DFT results

HSE gives a sheet of LuTlPI a calculated largest eigenvalue gap in the neighborhood of the Fermi level of 2.916 eV and a calculated gap between the highest occupied and lowest unoccupied levels of 2.916 eV.
r²SCAN predicts that Zr_{La} in LaB6 (space group Pm-3m) (1 out of 4) has a lattice parameter along the a axis of 4.140 Å, an average bond length at the dopant site (24 nearest neighbors) of 3.092 Å and a volumetric strain based on volume per atom of -0.942 %.
LDA gives CoAl3 (space group R-3m) a near-Fermi-level density of states (DOS, window half-width ≈ 0.2 eV) of 0.547 states/eV per atom, a mean Fermi velocity ⟨vF⟩ of 4.750 10⁵ m/s, a degree of spin polarisation around EF of -15.36 % and a largest local magnetic moment (spin contribution) of 0.416 μB.
WC predicts that As substituting for Ge (site 2 of 2) in CGe2Si5 (space group R3m) (1 in 8) has a near-Fermi-level density of states (DOS, window half-width ≈ 0.4 eV) of 0.118 states/eV per atom.